DFT results

[a learned potential, quasi-harmonic to first order, on a structure that the potential relaxed and DFT didn't] ZrNb3C4 (R-3m): average linear thermal expansion coefficient at 300 K (machine-learning potential) = 5.7 10⁻⁶/K, MLIP-predicted mean CLTE, 300 K to 1000 K = 6.8 10⁻⁶/K, Grüneisen parameter γ at 300 K (MLIP) = 1.89, thermal pressure coefficient αK_T at 300 K (MLIP) = 5.01 MPa/K, linear thermal expansion coefficient along the a axis at 300 K from a machine-learning potential = 5.8 10⁻⁶/K, b-axis CTE at 300 K (ML potential) = 5.8 10⁻⁶/K
[a learned potential, quasi-harmonic to first order, on a structure that the potential relaxed and DFT didn't] Fe3B2 (P4/mbm): average linear thermal expansion coefficient at 300 K (machine-learning potential) = 6.7 10⁻⁶/K, MLIP-predicted mean CLTE, 300 K to 1000 K = 8.0 10⁻⁶/K, Grüneisen parameter γ at 300 K (MLIP) = 1.24, thermal pressure coefficient αK_T at 300 K (MLIP) = 4.56 MPa/K, linear thermal expansion coefficient along the a axis at 300 K from a machine-learning potential = 6.9 10⁻⁶/K, b-axis CTE at 300 K (ML potential) = 6.9 10⁻⁶/K
[a learned potential, quasi-harmonic to first order, on a structure that the potential relaxed and DFT didn't] La2MgNiO6 (R-3): average linear thermal expansion coefficient at 300 K (machine-learning potential) = 8.8 10⁻⁶/K, Grüneisen parameter γ at 300 K (MLIP) = 1.54, thermal pressure coefficient αK_T at 300 K (MLIP) = 4.34 MPa/K, linear thermal expansion coefficient along the a axis at 300 K from a machine-learning potential = 4.1 10⁻⁶/K, b-axis CTE at 300 K (ML potential) = 4.1 10⁻⁶/K, thermal expansion coefficient along the c axis at 300 K from a machine-learned potential = 18.1 10⁻⁶/K